First-principles data

Crystal  Symmetry  System  Theory  VBM depth below vacuum [eV]
BaLi<sub>3</sub>NaB<sub>6</sub>O<sub>12</sub>(0001)  No. 148  terminated by Ba over 3 O, from the bulk band edges  r2SCAN  5.0